Calculations on Cu$_2$LaCaSi$_2$Ge$_2$ (#8) ((2+2) SL) with DFT-PBEsol yield an E$_f$ of -0.56 eV per atom.
Calculations on Hf2Fe2Ir2AlGa (P-4m2) (1 + 1 superlattice) with DFT-PBEsol yield a cell volume per atom of 14.3 Å3/atom.
With revTPSS, we obtain for Sn$_2$Ir$_2$Mg (#59) (remark: doubtful: it includes the strain energy of another functional's geometry) an E$_f$ of -0.34 eV per atom.
Calculations on Pd$_2$Ti$_2$SiGe (#11) ((2+2) SL) with PET-OMat-S (machine-learned potential) yield a cell volume per atom of 15.4 Å3/atom.
Calculations on NiMnZr$_8$ (#12) ((2+2) SL) with MACE-MPA-0 (machine-learned potential) yield an E$_f$ of -0.08 eV per atom.
Calculations on CdMnCs$_2$Br$_6$ (#164) ((1+1) SL) with SOGGA yield an E$_f$ of -1.35 eV per atom.
With DFT (LDA), we obtain for Mg$_2$Ca$_6$CN (#123) ((2+2) SL) (remark: doubtful: it includes the strain energy of another functional's geometry) an E$_f$ of -0.30 eV per atom.
Calculations on niobium(III) nitride (#189) with DFT-r2SCAN yield a ρ$_{calc}$ of 7.746 g/cm³, an average nearest-neighbour interatomic distance of 2.084 Å, a unit-cell parameter a of 5.225 Å, a c-axis lattice parameter of 2.908 Å and a mean nearest-neighbour (NN) distance of niobium for a coordination number of 3 of 2.128 Å. When NbN (phase not stated) is measured, the density is 8.4 g/cm³ (298 K).
Calculations on NaSrHgBi (F-43m) with DFT-HSE06 yield an electron band mass of 0.17 m0.
With HSE03, we obtain for a sheet of Sb2SSe2 (two layers, turned 180°, Se over S) an ionization potential of 5.47 eV.
With WC, we obtain for Pd$_4$Si (#65) a near-Fermi-level density of states (DOS, window half-width ≈ 0.4 eV) of 0.485 states/eV per atom.
Calculations on TiZrGe$_2$O$_8$ (#119) ((1+1) SL) with MACE-MPA-0 (machine-learned potential) yield a cell volume per atom of 11.5 Å3/atom.
Calculations on GaAlMg$_2$Y$_2$La$_2$ (#99) ((1+1) SL) with DFT-HSE06 yield a theoretical band gap of 0.00 eV.
With DFT-PBEsol, we obtain for Ta$_2$YLaO$_8$ (#8) ((1+1) SL) a theoretical band gap of 3.38 eV.
With DFT-HSE06, we obtain for VGeO$_2$ (#166) a largest local magnetic moment (spin contribution) of 1.828 μB.
Calculations on CuCNSe (R3m) with DFT-HSE06 yield a cell volume per atom of 20.5 Å3/atom.